| crystal | system | functional | remark | segregation energy from the film's middle (negative if favorable) [eV per Hf] |
|---|---|---|---|---|
| a free-standing (001) film of 6 cation layers cut from polar orthorhombic (Pca21) ZrO2 | polar axis c, 1×2 cell, with 2 × (OH⁻ added on the positive face and H⁺ added on the negative face), doped with 1 Hf for Zr per 53 Å² cell, dopants in the outermost cation layer at the polarization's negative face | LDA on r2SCAN+rVV10 geometries | the same calculation in r2SCAN+rVV10 missed its lab check | 0.020 |